LaCu2Ge2 (I4/mmm, #139) by DFT (r2SCAN) -> Tc with μ* = 0.10 0.16 K, Tc with μ* = 0.16 0.00 K
Sr2Ca2Mg (I4/mmm, #139) by DFT (r2SCAN) -> Tc with μ* = 0.10 0.00 K, Tc with μ* = 0.16 0.00 K
Mo5As4 (I4/m, #87) by DFT (r2SCAN) -> Tc with μ* = 0.10 1.3 K, Tc with μ* = 0.16 0.22 K
ThCu2 (P6/mmm, #191) by PBEsol + spin-orbit coupling -> Tc with μ* = 0.10 1.2 K, Tc with μ* = 0.16 0.35 K
La5PtSe4 (I4/mmm) by DFT (r2SCAN) -> Tc with μ* = 0.10 0.83 K, Tc with μ* = 0.16 0.24 K
delta-WC by PBEsol + spin-orbit coupling -> Tc with μ* = 0.10 0.00 K, Tc with μ* = 0.16 0.00 K
Nb (Im-3m) by DFT (r2SCAN) -> Tc with μ* = 0.10 19 K, Tc with μ* = 0.16 14 K
CaSc2Pd3 (P4/mmm, #123) by DFT (r2SCAN) -> Tc with μ* = 0.10 0.00 K, Tc with μ* = 0.16 0.00 K
RuSi (Immm, #71) by DFT (r2SCAN) -> Tc with μ* = 0.10 0.14 K, Tc with μ* = 0.16 0.00 K
zeta′-Au5Sn by DFT (r2SCAN) -> Tc with μ* = 0.10 1.3 K, Tc with μ* = 0.16 0.51 K
Nb5Al2C3 (R-3m, #166) by DFT (r2SCAN) -> Tc with μ* = 0.10 0.56 K, Tc with μ* = 0.16 0.00 K
Ba4Nb3O10 (I4/mmm) by DFT (r2SCAN) -> Tc with μ* = 0.10 0.00 K, Tc with μ* = 0.16 0.00 K